* FeAs4 (001) surface (C2/m, No. 12), film thickness 9.3 Å: DFT-LDA (remark: doubtful: it includes the strain energy of another functional's geometry) surface energy per unit area 1.38 J/m2
* ZrPd2Au (I4/mmm, No. 139): r2SCAN meta-GGA a-axis length 4.062 Å, cell length c 8.104 Å, density ρ 12.44 g cm⁻³, mean NN distance 2.869 Å, minimum distance between any two atoms 2.869 Å
* Pb3O4 (Pbam, No. 55), substitutional scandium on the lead site (site 2 of 2), 1 out of 12: r2SCAN+rVV10 (remark: doubtful: it includes the strain energy of another functional's geometry) substitutional energy -4.31 eV
* SrAg3Ga2 (C2/m), (110) surface, 4.1 Å film: HSE06 hybrid DFT mean density of states in a window of roughly ±0.2 eV centred on EF 0.440 states/eV per atom